Task: estimate the DFT (PBEsol) result for Rh3Sn4 [C2/m, #12].
Answer: density of states within about 0.2 eV of the Fermi level 0.491 states/eV per atom, shear modulus (Hill average) 41.59 GPa, Young's modulus (Hill average) 112.4 GPa, Poisson's ratio (Hill average) 0.351, longitudinal speed of sound in a polycrystal 4.370 km/s and transverse speed of sound in a polycrystal 2.093 km/s

Q: What does hybrid DFT (HSE06) give for the Ta2W3Si10(100) surface [C2/m, #12] (thickness t = 12.5 Å)?
A: The density of states within about 0.2 eV of the Fermi level is 0.275 states/eV per atom.

Q: What does DFT (PBEsol) give for the Y6AlTe2(10-10) surface [P-62m, #189] (thickness t = 7.1 Å)?
A: The density of states within about 0.2 eV of the Fermi level is 1.319 states/eV per atom.

Task: estimate the DFT (r2SCAN) result for the Sc3P(010) surface [Pnma, #62] (thickness t = 12.4 Å).
Answer: density of states within about 0.2 eV of the Fermi level 1.093 states/eV per atom

Task: estimate the DFT (r2SCAN) result for epsilon1-Cu3Ge.
Answer: density of states within about 0.2 eV of the Fermi level 0.267 states/eV per atom

Task: estimate the DFT (r2SCAN) result for a (10-10)-oriented film of TiV2 (approximately 13 Å thick, with Zn on the outermost V sites).
Answer: density of states within about 0.2 eV of the Fermi level 1.474 states/eV per atom

Task: estimate the DFT (r2SCAN) result for ScCoFeGe2 [I-4m2].
Answer: density of states within about 0.2 eV of the Fermi level 0.511 states/eV per atom, shear modulus (Hill average) 71.19 GPa, Young's modulus (Hill average) 184.3 GPa, elastic constant C11 234.6 GPa, elastic constant C12 105.6 GPa and elastic constant C13 104.2 GPa

Q: What does DFT (r2SCAN) give for Zr2Ag4Zn3 [Fmmm, #69]?
A: The density of states within about 0.2 eV of the Fermi level is 0.403 states/eV per atom.

Q: What does DFT (PBEsol) give for the Ca2GaSi(010) surface [Amm2, #38] (thickness t = 4.4 Å)?
A: The density of states within about 0.2 eV of the Fermi level is 0.719 states/eV per atom.

Task: estimate the DFT (r2SCAN) result for LiYbCu2P2 [P-3m1, #164] (remark: doubtful).
Answer: density of states within about 0.2 eV of the Fermi level 1.014 states/eV per atom

Q: What does r2SCAN+SOC give for the Ti2TaRu6Al3(10-10) surface [P-3m1, #164] (thickness t = 7.4 Å)?
A: The density of states within about 0.2 eV of the Fermi level is 0.682 states/eV per atom.

Q: What does r2SCAN+rVV10 give for the CaNi2In2(010) surface [C2/m, #12] (thickness t = 7.9 Å)?
A: The density of states within about 0.2 eV of the Fermi level is 0.655 states/eV per atom.

Q: What does DFT (r2SCAN) give for the SrPd2Ge2(100) surface [I4/mmm, #139] (thickness t = 6.6 Å)?
A: The density of states within about 0.2 eV of the Fermi level is 0.499 states/eV per atom.

Task: estimate the hybrid DFT (HSE06) result for the (110) surface of LaYAgZn [P4mm] (7.7 Å film) (remark: doubtful).
Answer: density of states within about 0.2 eV of the Fermi level 0.726 states/eV per atom

Q: What does BEEF-vdW give for V5Ru2 [C2/m]?
A: The density of states within about 0.2 eV of the Fermi level is 0.683 states/eV per atom.

Task: estimate the r2SCAN+rVV10 result for the (10-10) surface of Ti6Pb2O [P-3m1] (5.1 Å film).
Answer: density of states within about 0.2 eV of the Fermi level 1.200 states/eV per atom

Q: What does DFT (LDA) give for Ta2NbWC2 [P3m1, #156]?
A: The density of states within about 0.2 eV of the Fermi level is 0.328 states/eV per atom.

Q: What does HISS give for the Ti5Ge(100) surface [Cmmm, #65] (thickness t = 5.8 Å)?
A: The density of states within about 0.2 eV of the Fermi level is 0.514 states/eV per atom.

Q: What does r2SCAN+D3(BJ)-ATM give for the CuS2(11-20) surface [R-3m, #166] (thickness t = 12.7 Å)?
A: The density of states within about 0.2 eV of the Fermi level is 0.452 states/eV per atom.

Task: estimate the hybrid DFT (HSE06) result for the (11-20) surface of Mg4IrPtAl2 [P-6m2] (4.3 Å film).
Answer: density of states within about 0.2 eV of the Fermi level 0.493 states/eV per atom

Q: What does DFT (LDA) give for the SrNiSi3(100) surface [I4mm, #107] (thickness t = 12.4 Å) (remark: doubtful)?
A: The density of states within about 0.2 eV of the Fermi level is 0.352 states/eV per atom.

Task: estimate the vdW-DF-cx result for a (100)-oriented film of BaFeSi3 (slab thickness of about 8 Å, indexed in the ordered cell, Fe atoms nearest the surface replaced with Co).
Answer: density of states within about 0.2 eV of the Fermi level 0.667 states/eV per atom

Q: What does vdW-DF3-opt1 give for Ta3W2Mo2 [P-1, #2]?
A: The density of states within about 0.2 eV of the Fermi level is 0.574 states/eV per atom.

Q: What does hybrid DFT (HSE06) give for the FeCoSi(010) surface [Pnma, #62] (thickness t = 7.4 Å)?
A: The density of states within about 0.2 eV of the Fermi level is 0.209 states/eV per atom, the spin polarisation near the Fermi level is -1.01 % and the largest spin moment on one atom is 3.131 μB.

Task: estimate the TM result for the (110) surface of Heusler TiPd2Sn [Fm-3m] (4.5 Å film).
Answer: density of states within about 0.2 eV of the Fermi level 1.001 states/eV per atom

Task: estimate the DFT (r2SCAN) result for AgSb3 [R-3m, #166].
Answer: density of states within about 0.2 eV of the Fermi level 0.497 states/eV per atom and mean Fermi velocity 10.05 10⁵ m/s

Task: estimate the DFT (r2SCAN) result for FePt2Ni2 [R3m, #160].
Answer: density of states within about 0.2 eV of the Fermi level 0.819 states/eV per atom, spin polarisation near the Fermi level -59.15 % and largest spin moment on one atom 3.145 μB

Q: What does DFT (PBEsol) give for the (0001) surface of RhPt4 [R-3m] (11.2 Å film)?
A: The density of states within about 0.2 eV of the Fermi level is 1.880 states/eV per atom.

Q: What does WC give for the Y2TeSe(110) surface [P4mm, #99] (thickness t = 5.8 Å)?
A: The density of states within about 0.2 eV of the Fermi level is 0.467 states/eV per atom.

Task: estimate the mBEEF result for Au3In2Bi2 [C2/m].
Answer: density of states within about 0.2 eV of the Fermi level 0.382 states/eV per atom

Task: estimate the hybrid DFT (HSE06) result for Ba2Au6ZnGa [R-3m, #166].
Answer: density of states within about 0.2 eV of the Fermi level 0.380 states/eV per atom

Q: What does DFT (PBEsol) give for the Fe4Pd4Ni(001) surface [I4/mmm, #139] (thickness t = 5.4 Å)?
A: The density of states within about 0.2 eV of the Fermi level is 1.107 states/eV per atom, the spin polarisation near the Fermi level is -64.12 % and the largest spin moment on one atom is 3.030 μB.